Calculated properties

With HSE12, we obtain for AlZnNiSc [F$\bar{4}$3m, cubic] a density of states within about 0.2 eV of the Fermi level of 0.304 states/eV per atom, a mean Fermi velocity of 6.341 10⁵ m/s, a shear modulus (Hill average) of 50.85 GPa, a Young's modulus (Hill average) of 132.9 GPa, an elastic constant C11 of 157.3 GPa and an elastic constant C12 of 92.99 GPa. With DFT (PBEsol), we obtain for PdZr$_2$Si$_2$ [P4/mbm, tetragonal] (remark: doubtful: the average over energy may be far from the value at the Fermi level itself, and can even change the other way) a density of states within about 0.2 eV of the Fermi level of 0.406 states/eV per atom. With DFT (PBEsol), we obtain for Ti3As [Pm-3n] a density of states within about 0.2 eV of the Fermi level of 1.481 states/eV per atom. Calculations on Sn$_2$Sc$_3$N$_4$ [R$\bar{3}$m, rhombohedral] with DFT (PBEsol) yield a density of states within about 0.2 eV of the Fermi level of 0.291 states/eV per atom.